According to HSE06, Al₂Se₃ [Cc, No. 9] has a lattice parameter a of 11.86 angstrom, a b lattice parameter of 6.792 angstrom, a lattice parameter c of 7.383 angstrom, a theoretical density of 3.794 g cm⁻³, an avg. NN distance rNN of 2.360 angstrom and a cell angle beta (conventional cell) of 121.1 °. As measured, it has a density of 3.91 g/cm³ (monoclinic).
According to GGA-PBEsol, NaSnGaF₆ [P312, No. 149] has a Debye temperature derived from elastic moduli of 291.8 K.
At the GGA-PBEsol level, Y₃Ni₂Au [P4/mmm, No. 123] shows an elastic constant C33 of 149.0 GPa, an elastic constant C44 of 33.45 GPa, a Poisson's ratio (Voigt–Reuss–Hill average) of 0.335, a longitudinal acoustic velocity (polycrystalline average) of 4.162 km s⁻¹, a S-wave velocity of the polycrystalline material of 2.076 km s⁻¹ and a Debye temperature derived from elastic moduli of 256.1 K.
At the LDA level, RaTiO₃ [Pm-3m, No. 221] shows a B0 of 190 GPa.
At the PET-OMat-S+D3(BJ) (machine-learned potential) level, ordered Sc₀.₂₅Al₀.₇₅N [Amm2, No. 38] shows a largest normal-mode wavenumber at the simulation cell's Brillouin-zone center of 798.0 cm⁻¹.
According to HSE06, Ag₂HgSiS₂Se₂ [C2, No. 5] has a lowest zone-centre optic mode frequency (negative when imaginary) of 27.29 cm⁻¹.
At the r²SCAN level, CuAg₂Sn [I4/mmm, No. 139] shows an average volume per atom of 17.3 A^3/atom.
At the MACE-MPA-0 (machine-learned potential) level, ordered Mg₀.₅Zn₀.₅PtO₃ [R3, No. 146] shows a S-wave velocity of the polycrystalline material of 2.725 km s⁻¹ and a Debye temperature derived from elastic moduli of 410.4 K.
At the GGA-PBEsol level, ordered Ga₀.₅Al₀.₅P₀.₇₅Sb₀.₂₅ [C2, No. 5] shows a formation energy of -0.36 eV/atom.
According to r²SCAN, AlB3N4 [P-4m2] (+1.2% biaxial strain in the (001) plane) has an average volume per atom of 7.0 A^3/atom.
According to r²SCAN, Sc₃Au₂Zn [P4/mmm, No. 123] has a calculated VBM–CBM gap of 0.00 eV.
At the LDA level, Ca₂CdSe₃ [Immm, No. 71] (remark: without LO-TO splitting) shows a highest phonon wavenumber at q = 0 (without LO–TO splitting) of 290 cm⁻¹.
At the vdW-DF3-opt2 level, ordered SrCaSi₀.₅Ge₀.₅O₄ [C2, No. 5] shows an alloy formation enthalpy from the F222 parent compounds Sr₄SiGeO₈ and Ca₄SiGeO₈ of -1.973 meV atom⁻¹.
At the GGA-PBEsol level, BaSb2B2O7 [R32] shows an elastic constant C13 of 48.48 GPa, an elastic constant C33 of 97.96 GPa, an elastic constant C44 of 17.38 GPa, a Poisson's ratio (Voigt–Reuss–Hill average) of 0.359, a longitudinal acoustic velocity (polycrystalline average) of 4.709 km s⁻¹ and a S-wave velocity of the polycrystalline material of 2.205 km s⁻¹.
At the GGA-PBEsol level, MgCd2WO6 [R3] (on the lattice of MgZn2WO6) shows a lowest zone-centre optic mode frequency (negative when imaginary) of 53.29 cm⁻¹.
According to OFR2, Hf2GaN [R3m] has a formation energy of -1.25 eV/atom.
According to LDA, Mg₂Y₂HgAu₃ [I4mm, No. 107] has an average volume per atom of 19.8 A^3/atom.
At the PET-MAD-S 1.6 (machine-learned potential) level, ordered ZnSn₀.₅Si₀.₅As₂ [I-4, No. 82] shows a formation energy of -0.26 eV/atom.
At the r²SCAN0 level, Na₂LaYSe₄ [P2/m, No. 10] shows a calculated direct band gap of 3.783 eV.
According to WC, Ba₂Mn₂FeCoP₄ [C222, No. 21] (at 9 GPa) has a density of states within about 0.2 eV of the Fermi energy of 0.642 states/eV per atom.
At the HSE06 level, Fr₂WOCl₅ [I4mm, No. 107] shows an average volume per atom of 32.8 A^3/atom.
According to r²SCAN, W₂IrPt [Pmm2, No. 25] has a ρ(300 K) of 13.3 uOhm cm.
At the LDA level, ordered WTaS₃.₅Se₀.₅ [P3m1, No. 156] (remark: doubtful: it includes the strain energy of another functional's geometry) shows a formation energy of -1.06 eV/atom.
According to HSE06, CaO (+2% biaxial strain parallel to (110)) has a calculated direct band gap of 5.614 eV. In the lab, unstrained CaO (NaCl type, Fm-3m) shows a smallest direct gap of 6.88 eV (single crystal, 2 K, direct gap at X point).